Simulation summary

hafnon (hafnium(IV) silicate), Hf-site La complexed with Si-site Al, charge -1, spin 1/2, about C1 symmetry, nucleus: Hf with 8 O at 2.05 to 2.30 Å, 2.05 Å from the atom with the most spin; DD-PBE0 on HSE06 geometries (remark: the isotropic part lacks core polarization); ¹⁷⁷Hf Fermi contact hyperfine interaction -19.3 MHz; ¹⁷⁷Hf dipolar HFC A_dip (A∥ = A_iso + 2A_dip) 0.40 MHz
monoclinic HfO2 [P21/c], Ca on Hf's site next to Si on Hf's site, charge -1, spin 1/2, about C1 symmetry, nucleus: Hf with 7 O at 1.99 to 2.27 Å, 2.24 Å from the atom with the most spin; HSE06 hybrid DFT (remark: this charge is never the stable one; the isotropic part lacks core polarization); ¹⁷⁷Hf Fermi contact hyperfine interaction -20.7 MHz; ¹⁷⁷Hf dipolar HFC A_dip (A∥ = A_iso + 2A_dip) -0.77 MHz
HfZrO4 [Pc], Al on Zr's site next to W on Hf's site, polar orthorhombic phase, Hf and Zr in alternate (001) planes, charge 0, spin 1/2, about C1 symmetry, nucleus: Hf with 7 O at 2.06 to 2.30 Å, 3.44 Å from the atom with the most spin; DD-PBE0 on HSE06 geometries (remark: hardly checked against measurements for such a metal; the isotropic part lacks core polarization); ¹⁷⁷Hf Fermi contact hyperfine interaction 16.7 MHz; ¹⁷⁷Hf dipolar HFC A_dip (A∥ = A_iso + 2A_dip) 0.91 MHz